Calculated properties

Fe₅Ir₃ (space group Cmmm), (001) surface plane | RPBE | adsorption energy of H by RPBE: -0.63 eV | adsorption energy of CO by RPBE: -2.127 eV | adsorption energy of H less that of CO by RPBE: 1.49 eV
ordered Mg₀.₅Zn₀.₅Se (space group R3m), (112̄0) surface plane | RPBE | adsorption energy of H by RPBE: 1.69 eV | adsorption energy of H2O by RPBE: -0.87 eV | adsorption energy of H less that of H2O by RPBE: 2.56 eV
MnFe₆Ga₆ (space group Immm), (010) surface plane | RPBE | adsorption energy of H by RPBE: -0.71 eV | adsorption energy of OH by RPBE: -0.36 eV | adsorption energy of H less that of OH by RPBE: -0.35 eV
Pd₅Se₂ (space group C2/c), (111) surface plane | RPBE | adsorption energy of H by RPBE: 0.04 eV | adsorption energy of OH by RPBE: 1.17 eV | adsorption energy of H less that of OH by RPBE: -1.13 eV
HfWSi (space group Pnma), (210) surface plane | RPBE | adsorption energy of H by RPBE: -0.93 eV
Sc₂Ta₂C₃ (space group C2/m), (311̄) surface plane | RPBE | adsorption energy of H by RPBE: -0.75 eV | adsorption energy of N by RPBE: -2.42 eV | adsorption energy of H less that of N by RPBE: 1.664 eV
zinc(II) oxide, (101̄0) surface plane | RPBE (remark: relaxed again to a volume 8% larger than its try's) | adsorption energy of H by RPBE: 0.18 eV
Mg₂PdAg (space group P4/mmm) | RPBE | adsorption energy of H by RPBE: 0.093 eV | adsorption energy of CO by RPBE: -0.35 eV | adsorption energy of H less that of CO by RPBE: 0.44 eV
β-sodium metaaluminate, (100) surface plane | RPBE | adsorption energy of H by RPBE: 0.01 eV
Cs₂Mo₉Te₁₀ (space group R3̄), (101̄1) surface plane | RPBE | adsorption energy of H by RPBE: 0.33 eV
ThNi₂Sn₂ (space group P4/nmm), (112) surface plane | RPBE | adsorption energy of H by RPBE: -0.709 eV | adsorption energy of CO by RPBE: -1.79 eV | adsorption energy of H less that of CO by RPBE: 1.08 eV
MnAl₄ (space group I4/m), (121) surface plane | RPBE | adsorption energy of H by RPBE: 0.04 eV | adsorption energy of OH by RPBE: -0.64 eV | adsorption energy of H less that of OH by RPBE: 0.69 eV
CuMg₅O₆ (space group C2/m), (101̄) surface plane | RPBE | adsorption energy of H by RPBE: -0.48 eV
Ta₈Ru (space group I4/mmm) | RPBE | adsorption energy of H by RPBE: -0.87 eV
Fe₃InGe₂ (space group P6/mmm), (0001) surface plane | RPBE | adsorption energy of H by RPBE: -0.71 eV | adsorption energy of OH by RPBE: -0.23 eV | adsorption energy of H less that of OH by RPBE: -0.48 eV
Lu2Ni2Hg (space group Cmmm), (010) surface | RPBE | adsorption energy of H by RPBE: -0.682 eV | adsorption energy of CO by RPBE: -1.46 eV | adsorption energy of H less that of CO by RPBE: 0.78 eV
ScRh₄Si₂ (space group Pnma), (410) surface plane | RPBE | adsorption energy of H by RPBE: -0.88 eV | adsorption energy of CO by RPBE: -1.974 eV | adsorption energy of H less that of CO by RPBE: 1.10 eV
AgGeSiP₃ (space group Cm), (010) surface plane | RPBE | adsorption energy of H by RPBE: -0.18 eV
Zr6PtBi2 (space group P-62m) | RPBE | adsorption energy of H by RPBE: -1.12 eV
AgCuSnTe₃ (space group P2₁/m), (001) surface plane | RPBE (remark: relaxed again to a volume 11% larger than its try's) | adsorption energy of H by RPBE: 0.248 eV
Ag₂SbSe₃ (space group Pnma) | RPBE (remark: relaxed again to a c axis 9% longer than its try's) | adsorption energy of H by RPBE: -0.03 eV
ThSi2-type yttrium disilicide (space group I4₁/amd), (001) surface plane, slab: large | RPBE | adsorption energy of H by RPBE: -0.18 eV
Zr₅Pb₃As (space group P6₃/mcm), (101̄0) surface plane, slab: large | RPBE | adsorption energy of H by RPBE: -0.87 eV
ScCu₄In (space group F4̄3m) | RPBE (remark: −0.33 eV and −0.63 eV on other faces) | adsorption energy of H by RPBE: -0.55 eV
BaPbOTe (space group Pnma), (001) surface plane | RPBE (remark: relaxed again to a volume 13% larger than its try's) | adsorption energy of H by RPBE: 0.17 eV
L12 Pt₃Al, (111) surface plane | RPBE | adsorption energy of H by RPBE: -0.497 eV | adsorption energy of CO by RPBE: -1.63 eV | adsorption energy of H less that of CO by RPBE: 1.13 eV
Sr₂PdCu (space group P2₁/m), (100) surface plane | RPBE (remark: relaxed again to a volume 9% larger than its try's) | adsorption energy of H by RPBE: -0.21 eV | adsorption energy of S by RPBE: -2.546 eV | adsorption energy of H less that of S by RPBE: 2.34 eV
Pd₁₅AgSn₄ (space group P4/mmm), (115) surface plane | RPBE | adsorption energy of H by RPBE: -0.41 eV | adsorption energy of OH by RPBE: 0.83 eV | adsorption energy of H less that of OH by RPBE: -1.24 eV
Fe₅Ni₃ (space group Cmmm), (221) surface plane | RPBE | adsorption energy of H by RPBE: -0.51 eV | adsorption energy of OH by RPBE: -0.60 eV | adsorption energy of H less that of OH by RPBE: 0.08 eV
Fe₃Al₂Ge (space group P3̄m1), (101̄2) surface plane, slab: large | RPBE | adsorption energy of H by RPBE: -0.622 eV
NbNiB₂ (space group Pnma) | RPBE | adsorption energy of H by RPBE: -0.73 eV
LaNiIn4 (space group Cmcm), (112) surface | RPBE | adsorption energy of H by RPBE: -0.39 eV